First-principles data

* BiRhGd (P63mc): r2SCAN K0 92 GPa